Simulation summary

Task: estimate the r2SCAN result for Hf4AuSi4 (space group C2/m).
Answer: C46 12.8 GPa

Task: estimate the r2SCAN+rVV10 result for C13H19NO4 (space group P21).
Answer: C44 7.6 GPa, C55 9.5 GPa, C66 7.9 GPa, C15 -0.8 GPa, C25 -2.6 GPa and C35 -6.0 GPa